DFT results

LAK on r2SCAN geometries predicts that an O atom (bonded to 1 In, 2 Ga and 1 Zn; 2.80 Å from the defect) at an O vacancy holding two H (charge +2; as one H on metal and a hydroxyl; the missing O was bonded to 1 In, 1 Ga and 1 Zn; nearest metals In at 2.0 Å, Ga at 2.0 Å, Zn at 2.5 Å, Zn at 2.9 Å and Ga at 2.9 Å) in InGaZnO4 quenched into the amorphous state at 3 K ps⁻¹ (remark: such values missed their lab check; a learned potential made the glass) has a quadrupole coupling C_Q of ¹⁷O of -4.42 MHz.